formula, space group, case, theory, remark, result
Ru, Fm-3m, Te on Ru's site at the coherent twin boundary on (111), RPBE on r²SCAN geometries, not checked against measurements; the reference site may not be converged, segregation energy at the site closest to the fault plane (negative = bound) 0.424 eV; segregation energy at the lowest-energy site near the fault (negative = bound) 0.007 eV
gas-phase ligand exchange between MoO2Cl2 and SiH2I2 to form MoO2ClI and SiH2ClI, -, -, transition-state theory with Eckart tunneling on PBE0-D3(BJ)//ωB97X-D3(BJ), not checked against measurements, "log10 rate constant (cm3 molecule-1 s-1, 100 °C, high-P limit) -27.4; log10 rate constant (cm3 molecule-1 s-1, 200 °C, high-P limit) -24.8; log10 rate constant (cm3 molecule-1 s-1, 300 °C, high-P limit) -23.2; log10 rate constant (cm3 molecule-1 s-1, 400 °C, high-P limit) -22.0"
H:Si0.5Ge0.5(100)-2×1 with both atoms of every dimer singly H-terminated, -, "band of the Ge-H stretch of GeH bonded to three Si (one mode per cell) at the reacting site before the step Si-H* + MoO2Cl2 → Si-MoO2Cl* + HCl, 1.2 nm² cell", PBEsol, "not checked against measurements; one random arrangement of the alloy; rough, from few k-points", per-cell infrared absorption intensity summed over x and y in the surface plane 32 km/mol
TiO2 with an amorphous structure, -, one Ne atom, PBE0-D3(BJ) on r²SCAN+rVV10 geometries, not checked against measurements; a learned potential made the glass, "solution energy at the most stable site (relative to the free gas, negative if bound, median of 5 cells) 0.31 eV"
"H-Ge(100) surface (2×1, 1 H on each dimer atom)", -, "etch step (*Ge)2(*GeH)GeH + HF(g) → (*Ge)2GeHF + *GeH2 (HF breaking the Ge-Ge dimer bond), 1.28 nm² cell", HSE06-D3(BJ)//r²SCAN+rVV10 with a ωB97M-V cluster correction, not checked against measurements, binding energy of the reactant to the surface (negative if bound) -0.14 eV; energy of the product state with respect to the non-interacting reactants -0.35 eV
amorphous indium gallium oxide (1:1 In:Ga) with one O replaced by N, -, "at an O site originally bonded to Ga at 1.84 Å, Ga at 1.85 Å, In at 2.18 Å, Fermi level at the conduction band minimum, against ½N2 and ½O2", HSE06, "a learned potential made the glass; not checked against measurements, and a related check on crystals missed; one site in one model", "defect formation energy, q = +1 6.24 eV; defect formation energy, q = -1 3.63 eV"
amorphous ternary oxide containing indium and gallium in a mole ratio of 1 to 5, -, "O atom (neighbours Ga at 1.88 Å (which has 4 O), Ga at 1.92 Å (4 O), Ga at 1.96 Å (4 O); 1.71 Å from the defect) at an O vacancy (charge +1; the missing O was bonded to 3 Ga; nearest metals Ga at 1.8 Å, Ga at 1.8 Å, Ga at 2.1 Å, Ga at 3.6 Å and Ga at 3.7 Å)", LAK on r²SCAN geometries, a learned potential made the glass; this form is never the stable one in HSE06, integrated s spin density within the atom's PAW sphere 0.010 electrons; p-orbital spin population in the atom's PAW sphere 0.047 electrons
amorphous ZrO2, -, "one He atom, at one cell's bottleneck, in a ring of 3 Zr and 3 O atoms, centred 1.29 Å from the nearest atom of the undisturbed glass, closest contact He to O 1.98 Å", transition-state theory on r²SCAN+rVV10, not checked against measurements; a learned potential made the glass; bonds of the glass change; uncertain by an order of magnitude or more; a real film may be far more permeable, decimal logarithm of the permeability P (mol m⁻¹ s⁻¹ Pa⁻¹) of that simulation cell in the dilute-gas limit at 25 °C -52.9; decimal logarithm of the permeability P (mol m⁻¹ s⁻¹ Pa⁻¹) of that simulation cell in the dilute-gas limit at 200 °C -38.4; decimal logarithm of the permeability P (mol m⁻¹ s⁻¹ Pa⁻¹) of that simulation cell in the dilute-gas limit at 400 °C -31.0
diamond cubic Si, Fd-3m, "Y on Si's site, charge -1, Y relaxed off the site, no free-carrier scattering, 1e20 defects/cm³", HSE06 (partly with r²SCAN force constants) + T-matrix and Boltzmann transport, "the same calculation in r2SCAN missed its lab check on dopants that give free carriers; from a small supercell, whose images affect the defect strongly; rough, as an atom is too loosely held to be harmonic", average defect scattering rate of 1 THz phonons from the force-constant difference alone 1.7 ns⁻¹; average defect scattering rate of 1.5 THz phonons from the force-constant difference alone 210 ns⁻¹; average defect scattering rate of 2 THz phonons from the force-constant difference alone 32 ns⁻¹; average defect scattering rate of 3 THz phonons from the force-constant difference alone 130 ns⁻¹; average defect scattering rate of 4 THz phonons from the force-constant difference alone 230 ns⁻¹; average defect scattering rate of 6 THz phonons from the force-constant difference alone 170 ns⁻¹
"Ni-doped, O-deficient tetragonal ZrO2 (P42/nmc) with Ni on 9.38% of cation sites and compensating vacancies on 4.69% of O sites", -, "stress-free, one quasi-random Zr29Ni3O61 cell", r²SCAN+rVV10, this method missed its lab check, "direction-averaged clamped-strain static permittivity 33.4; smallest principal static relative permittivity, strain-clamped 25.5; second-largest principal static permittivity at constant strain 33.2; greatest principal value of the static relative permittivity tensor at zero strain change 41.4"
orthorhombic ZrSi, Cmcm, Si self-interstitial (Si_i), PBEsol + dilute-defect thermodynamics, not checked against measurements, effective E_f of the defect in stoichiometric material at low T 4.43 eV
tetragonal Mo5Si3, I4/mcm, "averaged over orientations, single crystal with fully diffuse surfaces", r²SCAN + a Boltzmann size-effect model, not checked against measurements; its bulk resistivity comes from a calculation that missed its lab check, resistivity of a 5 nm wide square wire at 295 K 73.7 μΩ·cm; resistivity of a 10 nm wide square wire at 295 K 57.4 μΩ·cm; resistivity of a 20 nm wide square wire at 295 K 49.5 μΩ·cm; resistivity of a 50 nm wide square wire at 295 K 45.2 μΩ·cm
gas-phase dissociation BMe2(OSiH3) → BMe(OSiH3) + CH3, -, -, r²SCAN-D4//ωB97X-D3(BJ), not checked against measurements, 0 K bond dissociation energy 4.03 eV
low-density non-crystalline InGaZnO4 (mass density 5.53 g/cm³), -, "In atom (bonded to 5 O; to 6 O without the defect; 2.51 Å from the defect) at an O vacancy holding one H (charge +1; as H on metal; the missing O was bonded to 4 In; nearest metals In at 2.2 Å, In at 2.3 Å, In at 2.5 Å, In at 2.5 Å and Ga at 3.5 Å)", HSE06 on r²SCAN geometries, "such values missed their lab check, which had only other elements; a learned potential made the glass", indium-115 quadrupolar coupling C_Q 256 MHz
Ba-doped antipolar orthorhombic Pbca ZrO2 with 3.12% Ba on the cation sites and 1.56% charge-compensating O vacancies on the O sites, -, "clamped to the polar phase's (001) plane at +1% biaxial strain, in its own lowest orientation, one quasi-random Zr31BaO63 cell", LDA, not checked against measurements, relative energy with respect to the ferroelectric Pca2_1 film -18.4 meV per formula unit
Al-doped antipolar orthorhombic Pbca HfO2 with 6.25% Al on the cation sites and 1.56% charge-compensating O vacancies on the O sites, -, "clamped to the polar phase's (001) plane at -3% biaxial strain, in its own lowest orientation, one quasi-random Hf30Al2O63 cell", r²SCAN+rVV10, not checked against measurements, shortest pseudocubic lattice parameter 4.848 Å; intermediate pseudo-cubic cell parameter 5.066 Å; longest edge of the pseudocubic cell 5.230 Å